Simulation summary

When Ta substituting for W in WMoS4 [P-6m2] (1 in 4) is calculated with LAK, the calculated energy of the lowest unoccupied state relative to the highest occupied state is 0.000 eV.

Measurements on undoped BN (zinc blende, F-43m) find a band gap of 6.1 eV (indirect). When a Zn-for-B substitution in zinc-blende boron nitride (1 in 27) is calculated with HSE06, the calculated widest band gap in the vicinity of the Fermi level is 5.046 eV and the calculated energy of the lowest unoccupied state relative to the highest occupied state is 0.000 eV.

When WTi3O8 (tungsten titanium oxide) [Cmmm, No. 65] is calculated with PBE (remark: doubtful), the DOS within ~0.4 eV of EF is 0.509 states/eV per atom.

When a (110)-oriented film of GaAlN2 (gallium aluminum nitride) (about 10 Å thick ({100} on the underlying cubic axes)) is calculated with PBE, the CBM depth below vacuum is 3.57 eV.

We ran r2SCAN on a Mg2Hg2S3Se(11-20) slab [R3m, No. 160] (8.4 Å film) and found that its calculated lowest direct band-gap energy E_dir is 2.004 eV.

We ran PBE on a K4ZnCSe(11-20) slab [R3m, No. 160] (11.1 Å film) and found that its γ_surf is 0.24 J/m^2.

When LiNbO3 (R3c) is measured, the electron affinity is 1.5 eV. We ran PBEsol on the (11-20) surface of ferroelectric LiNbO3 [R3c] (7.7 Å film) and found that its CBM depth below vacuum is 4.30 eV.

We ran PET-OMat-S (machine-learned potential) on the Ni-Zn-Sn compound NiZnSn2 [P-3m1, No. 164] (remark: without LO-TO splitting) and found that its maximum zone-center phonon frequency (no LO-TO splitting) is 222 cm⁻¹.